Within binary-encounter-Bethe (BEB) theory on Hartree-Fock orbitals with an ωB97M-V threshold, gaseous BMe3(NH3) (name: amminetrimethylboron) (remark: this method missed its lab check) is found to have a maximum total EI cross section of 14.8 Å².

The band of the Si-O stretch of OH bonded to Si (mixed with the bend of OH bonded to Si; motion of the slab's own bonds; 6 modes per cell) at the reacting site before the step O-H* + HfCp(NMe2)3 → O-Hf(C5H5)(NMe2)2* + HNMe2 on OH-terminated α-cristobalite SiO2(101) with 4.9 single Si-OH groups per nm² (cell area 1.6 nm²) was studied in r²SCAN+rVV10 (remark: such values missed their lab check in r2SCAN+rVV10), where its harmonic vibrational frequency (intensity-weighted average) equals 916 cm⁻¹ and its harmonic wavenumber ν̃ of the deuterated analogue (D instead of H) equals 879 cm⁻¹.

Within r2SCAN, Ru at the Σ7 (321)[-111] symmetric tilt grain boundary in bcc Mo (substituting for Mo, 2.69 solute atoms per nm²) (remark: the solute changed the boundary's structure) is found to have a minimum Ru-Mo internuclear distance of 2.48 Å, a Q_Bader of solute Ru of -0.96 e and a grain boundary expansion relative to the clean boundary, measured along the boundary normal of -0.09 Å.

Within DD-PBE0 on HSE06 geometries, a pair made of carbon on the oxygen site and niobium on the hafnium site in monoclinic HfO2 [P21/c] (charge -2, spin 1/2, on the O site with 4 Hf at a mean 2.20 Å, about C1 symmetry, nucleus: Hf with 6 O at 2.06 to 2.27 Å and 1 C at 2.20 Å, 3.43 Å from the atom with the most spin) is found to have a Voronoi spin population of the atom of 0.011 electrons.

Within RPBE at r²SCAN's lattice, C on O's site next to Sc on Hf's site in HfZrO4 [Pc] (polar orthorhombic phase, Hf and Zr in alternate (001) planes, charge +1, at a 3-fold site of O, C1 symmetry, local vibrational mode: the only one, mainly a stretch of O-C) (remark: its lab check passed, but had no case like this; the structure may be metastable in r2SCAN; the ground state's spin is unsure) is found to have a harmonic vibrational frequency (96-site supercell, single k-point) of 970 cm⁻¹.

the OH⁻/N(CH3)4⁺ etching of the Si-H bond of the SiH2(GeH3)-H cluster (model for SiGe) in water (3 extra explicit H2O, [preassociated etchant] = 1 M, associative mechanism) was studied in ωB97M-V/SMD//B3LYP-D4 (remark: this method missed its lab check), where its effective activation Gibbs energy at 25 °C (maximum rise above the lowest preceding minimum, reactants included) equals 68.4 kJ/mol and its lg(k/s⁻¹) per bond from Eyring theory at 25 °C and c(preassociated etchant) = 1 mol/L equals 0.8.

Within rev-vdW-DF2, the reaction Ir(Me-amd)(CO)2* → Ir(Me-amd)(CO)* + CO* on Ir(111) precovered with 6.2 CH3 per nm² (1.61 nm² cell, Me-amd: N,N'-dimethylacetamidinate) is found to have a d_TS(Ir-C), breaking bond of 2.87 Å, a modulus of the imaginary harmonic frequency of the transition structure on a rigid slab of 182 cm⁻¹, a net Bader charge of the adsorbate at the transition state of -0.01 e and a ZPE correction to E_a,fwd of -0.03 eV.

Within PBEsol, perovskite SrTiO3 with 6 Ca for Sr and 6 Zr for Ti in 8 formula units (one quasi-random cell, stress-free, space group P1, pseudocubic axes a ≤ b ≤ c, single domain at 0 K and fixed strain) (remark: not checked against measurements; the perovskite cell's tilts and polarity may come from its cation order; the cell is polar, so this may be a frozen ferroelectric's response; omits the quantum motion that keeps real SrTiO3 non-polar) is found to have a dielectric constant along a between fields of ±1 MV/cm of 76.7, a field-induced polarization along a at 1 MV/cm (stiffer sense) of 5.91 μC cm⁻², a W_st (1 MV/cm, E ∥ a, stiffer sense) of 2.79 J/cm³, an induced polarization along the a axis at 1 MV/cm for the softer field polarity of 7.50 μC cm⁻² and an energy storage density (ESD) at 1 MV/cm in the softer of the ±a directions of 3.76 J/cm³.

Hf on Ni's site in amorphous Ni50Zr50 (mean over sites) was studied in PBEsol on r²SCAN geometries (remark: not checked against measurements; a learned potential made the glass; some hops differ from the host atom's; only 1 site gave a value; sites were chosen for an easy hop of the host's atom), where its impurity–vacancy binding energy with a neighboring V_Ni (positive values mean attraction) equals 0.04 eV.

Within HISS, N on O's site near the interface of amorphous HfO2 on amorphous InGa3Zn2O8 (2.3 Å into the amorphous InGa3Zn2O8 from interface 1, at a site bonded to 2 Ga + 1 In) (remark: one site in one model; the glass itself may hold the carrier; includes a wider rearrangement of the stack; not converged with the cell's size; its depth differs with its charge; the same calculation in HSE06 missed its lab check) is found to have an E(+4/+1) − E_V, with E_V of amorphous InGa3Zn2O8 of 2.85 eV.

The etch step H(g) → H (on the site's neighbour Si), with the surface's Si-Si parted (the first reaction of H• near the Si-Si back bond of (*Ge)(*GeF)(*Si)SiF) on F/Si0.5Ge0.5(100)-(2×1) at a coverage of one F on each dimer atom (near the site: one Si that starts bonded to Si at 2.35, Si at 2.36, Si at 2.37 and Ge at 2.40 Å, 1.22 nm² cell) was studied in r²SCAN+rVV10 (remark: this method missed its lab check on barriers; another bond may react more easily; no saddle was found; one random arrangement of the alloy; semilocal DFT tends to lower or remove radicals' barriers), where its kinetic barrier from the starting point of the reaction pathway equals 0.00 eV.

the reaction Si(CH3)3(N(CH3)2) + CH3SH → Si(CH3)3(SCH3) + HN(CH3)2 in the gas phase was studied in transition-state theory with Eckart tunneling on ωB97M-V//ωB97X-D3(BJ) (remark: this method missed its lab check on rates; part of the path wasn't followed, so the barrier may be higher), where its base-10 logarithm of the high-pressure-limit probability of reaction per collision at 100 °C equals -18.2, its base-10 logarithm of the high-pressure-limit probability of reaction per collision at 200 °C equals -15.7, its base-10 logarithm of the high-pressure-limit probability of reaction per collision at 300 °C equals -14.1 and its base-10 logarithm of the high-pressure-limit probability of reaction per collision at 400 °C equals -12.9.

Within r²SCAN on HSE06 geometries, Al on Y's site next to interstitial H in cubic Y2O3 [Ia-3] (charge +2, spin 1/2, on the Y site with 6 O at a mean 2.28 Å, about C1 symmetry) is found to have a total aluminum spin population of -0.01 electrons, a total hydrogen spin population of 0.00 electrons, a total oxygen spin population of 1.03 electrons and a total yttrium spin population of -0.03 electrons.

Within PBEsol, Ni3Si [Pm-3m] (L12 structure, in shear on (111) along [11-2], other stresses relaxed) (remark: past the first instability in r2SCAN) is found to have a τ_true at shear strain γ = 21% of 7.92 GPa.

Within r2SCAN, TiN [Fm-3m] (under a constant hydrostatic pressure of 8 GPa, in tension along [111], other stresses relaxed, stress and strain counted from the hydrostatic state) (remark: past the first instability in r2SCAN) is found to have a length of the most stretched Ti–N bond at 17.5% tensile strain of 2.184 Å.

Bi on Hf's site in HfSiO4 [I41/amd] (charge 0, spin 1/2, about D2d symmetry, nucleus: O with 1 Si at 1.63 Å, 1 Hf at 2.20 Å and 1 Bi at 2.21 Å, 2.21 Å from the atom with the most spin, mean of 4 alike) was studied in r²SCAN on HSE06 geometries (remark: in a test radical the isotropic part was over 25% off the all-electron value), where its ¹⁷O isotropic hyperfine coupling constant equals -63.7 MHz and its anisotropic ¹⁷O hyperfine coupling constant b (A∥ = a + 2b) equals -16.4 MHz.

Within ωB97M-V/C-PCM//B3LYP-D4, the aqueous cleavage of the Si-O bond of Si(OH)3-OGe(OH)3 (a cluster model of SiGe's oxide) by F⁻ with NH4⁺ (3 extra explicit H2O, [preassociated etchant] = 1 M, associative mechanism) (remark: this method missed its lab check) is found to have a free energy of the pre-reaction complex with respect to the isolated reactants at 25 °C of -2.4 kJ/mol, a ΔG of TS1 for Si-F bond formation at 25 °C with respect to the separate reactants of 32.4 kJ/mol, a free energy of the adduct intermediate relative to the isolated reactants at 25 °C of 1.7 kJ/mol, a Gibbs free energy change ΔG on going from the separated reactants to the second TS (Si–O scission) at 25 °C of 46.0 kJ/mol and a Gibbs free energy change from the separated reactants to the product complex at 25 °C of 14.0 kJ/mol.

Sc migration by the vacancy mechanism in RuAl [Pm-3m] (on Al's site, paired with a vacancy of Al, rich limits set by the pure elements or spontaneous vacancies, ignoring other compounds) was studied in PBEsol on r²SCAN geometries (remark: the same calculation in r2SCAN missed its lab check; a structure wasn't relaxed in its final electronic state; an upper bound; the vacancy wasn't relaxed in its final electronic state; diffusion in real samples may be far faster), where its activation energy of diffusion with equilibrium vacancies, Ru-rich equals 5.74 eV and its activation energy of diffusion with equilibrium vacancies, Al-rich equals 7.00 eV.

Tungsten on the lanthanum site in rhombohedral perovskite LaAlO3 (Δμ_i = 0 for all elements, relative to the elemental phases) was studied in rev-vdW-DF2 with HSE06 band edges (remark: not checked against measurements), where its defect formation enthalpy with the Fermi energy at midgap equals 8.18 eV and its lowest-formation-energy charge state at midgap equals 1 e.

monolayer SnS2 on a polar monolayer of CuBiP2S6 (√3×√3 on 1×1 cells, rotated by 30°, the polar layer strained to fit, the polar layer's dipole away from SnS2, which lies on its side without the Cu) was studied in r²SCAN+rVV10 (remark: not checked against measurements), where its valence band maximum relative to the vacuum above (at 0.47 of the way from Γ to M in the supercell's folded zone) equals -6.438 eV, its fraction of the VBM probability density in layer 1 from the bottom equals 98 %, its fraction of the VBM probability density in layer 2 from the bottom equals 2 %, its conduction band minimum relative to the vacuum above, at M in the supercell's folded zone equals -5.157 eV, its contribution of layer 1 from the bottom to the conduction band minimum equals 3 % and its contribution of layer 2 from the bottom to the conduction band minimum equals 97 %.

Within LAK with a full core hole on r²SCAN geometries, an O atom (neighbours Ga at 1.83 Å (which has 4 O), Zn at 1.93 Å (4 O), Zn at 1.97 Å (5 O)) in amorphous Ga-Zn-O with Ga:Zn = 1:1 (quenched structure 1, no defects, broadening of 1 eV, energy axis shifted so the ZnO peak matches experiment) (remark: not checked against measurements; a learned potential made the glass) is found to have a σ_peak (O K-edge absorption, 1st of 2 peaks) of 1.26 Mb and a maximum cross-section σ_max of O K-edge absorption peak 2 of 2 of 0.86 Mb.

An O atom (bonded to 2 In, 1 Ga and 1 Zn; 3.06 Å from the defect) at interstitial H (charge -1; as H on metal; nearest metals In at 1.9 Å, In at 2.0 Å, In at 3.0 Å, Zn at 3.5 Å and Zn at 3.6 Å) in amorphous phase of In-Ga-Zn-O with 2:1:3 cation stoichiometry was studied in r2SCAN (remark: such values missed their lab check; a learned potential made the glass; usually not the lowest form at this charge; includes a lasting rearrangement of the glass), where its ¹⁷O quadrupolar coupling constant C_Q equals -2.55 MHz and its quadrupole asymmetry parameter η equals 0.70.

Within r²SCAN + Landauer transport, manganese substituting for Si at the Σ5 (310)[001] symmetric tilt grain boundary in fluorite CoSi2 (1.12 solutes per nm² of boundary) (remark: this method missed its lab check on pure metals' clean boundaries; a lower structure may exist; what a magnetic solute adds depends strongly on the functional; may not be converged) is found to have a spin-up specific resistance of 5.18 fΩ m² and a spin-down specific resistance of 5.11 fΩ m².

a single Nb_Si substitutional defect in the first atomic layer of tetragonal MoSi2(110) with mixed Mo/Si termination was studied in rev-vdW-DF2, where its height of the niobium atom over the uppermost atoms of the pristine surface equals 0.20 Å, its Nb displacement from the ideal lattice site equals 0.21 Å, its minimum Nb–Si interatomic distance equals 2.60 Å, its minimum Nb–Mo interatomic distance equals 2.69 Å, its AIM atomic charge q_Nb equals 0.78 e and its maximum relaxation distance of any host atom equals 0.12 Å.

Within HSE06-D3(BJ)//r²SCAN+rVV10, the reaction Mn* + 2 Cl* + NH3(g) → Mn vacancy + MnCl(NH2)(g) + HCl(g) at a top Mn atom (originally bonded to 5 Cl) on MnCl2(10-14) (1.58 nm² cell) (remark: r2SCAN+rVV10 missed its lab check on which materials etch) is found to have an overall energy of reaction per atom etched of 4.36 eV.

Within PBE0-D3(BJ) on r²SCAN+rVV10 geometries, the reaction In-O + NH3 → In-NH2 + H-O of one molecule with one In-O bond in amorphous InGaZnO4 (at one 2.09 Å bond picked for a low transition state, with the attacked In bonded to 5 O, and the leaving O to 1 Zn and 2 In at angles of 93° and 132° to the bond) (remark: a learned potential made the glass; a higher saddle may lie on the way) is found to have a theoretical HOMO–LUMO gap of the transition-state cell at Γ of 3.03 eV.

Within r²SCAN+rVV10, a lone Al adatom on biaxially stretched single-layer WSe2 (3% tensile strain) (remark: this method missed its lab check on metal adatoms; may depend on the cell and k-mesh) is found to have an energy change on adsorbing an isolated atom on the surface (negative if bound) of -1.313 eV.

Within r²SCAN+rVV10, a surface Zn atom (bonded to 3 O, and to N of the adsorbate; 0.1 Å below the adsorbate-free surface's top heavy atom) beside the adsorbed product of the step SiH(NMe2)3 → SiH(NMe2)2* + NMe2* on bare wurtzite ZnO(10-10) (coverage 0.75 per nm²) (remark: the product may have lower forms) is found to have a Zn-O bond length (min) of 1.90 Å, a length of the longest zinc–oxygen bond of 2.23 Å and a length of the Zn-N bond to the adsorbed species of 2.07 Å.

Within HSE06, H interstitial near the Si(001) interface with SiO2 (0.5 Å into the Si from interface 1, bonded to 2 Si at charge +1, bonded to 1 Si at charge -1) (remark: one site in one model; its depth differs with its charge; this method missed its lab check) is found to have an E(0/-1) − E_V, with E_V of amorphous SiO2 of 4.44 eV and a trap level (0/-1) below E_C of a-SiO2 of 3.03 eV.

An O atom (bonded to 3 Ga; 3.01 Å from the defect) (the higher in coupling of 2 such) at an O vacancy holding one H (charge -1; as H on metal; the missing O was bonded to 3 Ga; nearest metals Ga at 1.7 Å, Ga at 1.7 Å, Ga at 2.0 Å, Ga at 3.3 Å and Ga at 3.3 Å) in amorphous Ga2O3 was studied in HSE06 on r²SCAN geometries (remark: such values missed their lab check; a learned potential made the glass; metals trap two of the electrons), where its ¹⁷O quadrupolar coupling constant C_Q equals 6.42 MHz.

Within r²SCAN+rVV10, Bi adatom at a close-packed Nb(110) step (remark: this method missed its lab check on barriers; the slab's magnetism may be an artefact) is found to have an energy barrier for hops parallel to the step, at its lower edge of 0.493 eV.

dmpd adsorbed on Ru(10-15) precovered with 13.3 O per nm² (1.35 nm² cell, dmpd: 2,4-dimethylpentadienyl) was studied in r²SCAN+rVV10//rev-vdW-DF2 (remark: the same calculation in rev-vdW-DF2 missed its lab check on clean surfaces; the layer rearranges into a higher form than its reference, and a lower one may exist; the search may have missed a lower arrangement of the layer), where its ΔE_form (ref. CH4(g) and H2(g)) equals 6.58 eV and its change in adsorbate binding energy from the clean surface (positive = weakened, negative = strengthened) equals 3.04 eV.